Computed values

[DFT-PBEsol] K2NiF4-type Rb2MgF4 (space group I4/mmm): share of the other modes' expansion at 300 K that stiffening modes cancel, by PBEsol = 0.0 %